Calculated properties

Q: What does r2SCAN meta-GGA give for monoclinic RbCN3O6 (P21/c, no. 14)?
A: The hole eff. mass (c direction) is 22 m₀ and the hole eff. mass (b direction) is 32 m₀.

Q: What does r2SCAN+U+rVV10 give for WSF4 (Pca21)?
A: The hole eff. mass (b direction) is 9.7 m₀, the hole eff. mass (c direction) is 25 m₀ and the effective mass of holes in the a direction is 27 m₀.

Q: What does r2SCAN meta-GGA give for α-magnesium hydride (P42/mnm, no. 136)?
A: The hole effective mass in the ab plane is 0.99 m₀ and the hole eff. mass (c direction) is 6.6 m₀.

Q: What does r2SCAN+rVV10 give for monoclinic Sr2SiSe4 (P21/m, no. 11)?
A: The hole eff. mass (b direction) is 0.32 m₀, the effective hole mass 18° away from the [101] direction is 2.0 m₀ and the effective hole mass 5° away from the [10−1] direction is 4.4 m₀.

Task: estimate the r2SCAN+U result for orthorhombic MnAgNa2Cl5 (Cmc21, no. 36).
Answer: hole eff. mass (b direction) 2.8 m₀, effective mass of holes in the a direction 7.0 m₀ and hole eff. mass (c direction) 19 m₀

Q: What does r2SCAN meta-GGA give for orthorhombic Cu2BaS2 (Fddd, no. 70)?
A: The effective mass of holes in the a direction is 0.45 m₀, the hole eff. mass (c direction) is 1.5 m₀ and the hole eff. mass (b direction) is 3.4 m₀.

Task: estimate the r2SCAN+rVV10 result for monoclinic HfMn2Te4 (C2/m, no. 12).
Answer: effective mass of holes in the a direction 0.28 m₀, hole eff. mass (b direction) 0.36 m₀ and hole effective mass perpendicular to the ab plane 2.5 m₀

Q: What does r2SCAN meta-GGA give for trigonal PdCs2PoO6 (P-3m1, no. 164)?
A: The hole effective mass in the ab plane is 8.7 m₀ and the hole eff. mass (c direction) is 3.0 m₀.

Task: estimate the r2SCAN meta-GGA result for Sr3Zn2O4Cl2 (I4/mmm).
Answer: hole effective mass in the ab plane 0.49 m₀

Task: estimate the r2SCAN+U result for monoclinic FeYF5 (C2/c, no. 15).
Answer: hole eff. mass (c direction) 25 m₀

Q: What does r2SCAN meta-GGA give for trigonal PuFeTlO6 (P-31c, no. 163)?
A: The hole effective mass in the ab plane is 2.8 m₀ and the hole eff. mass (c direction) is 31 m₀.

Task: estimate the r2SCAN+rVV10 result for monoclinic Mg2Fr2S3 (C2/m, no. 12).
Answer: hole eff. mass (b direction) 0.97 m₀, hole effective mass at 16° from the normal to the ab plane 19 m₀ and valence-band hole effective mass at an angle of 16° to a 35 m₀

Task: estimate the r2SCAN+U result for monoclinic TaTiCa2O6 (P21/m, no. 11).
Answer: effective hole mass 6° away from the [10−1] direction 1.8 m₀ and effective hole mass 4° away from the [101] direction 3.3 m₀

Task: estimate the r2SCAN meta-GGA result for rhombohedral barium hexafluorosilicate (BaSiF6) (R-3m, no. 166).
Answer: hole effective mass in the ab plane 2.7 m₀ and hole eff. mass (c direction) 8.1 m₀

Q: What does r2SCAN meta-GGA give for CaB4Se7 (Pmn21)?
A: The hole eff. mass (c direction) is 0.74 m₀, the hole eff. mass (b direction) is 1.9 m₀ and the effective mass of holes in the a direction is 5.5 m₀.

Task: estimate the r2SCAN meta-GGA result for Ca3V2O8 (R-3m).
Answer: hole effective mass in the ab plane 1.7 m₀ and hole eff. mass (c direction) 20 m₀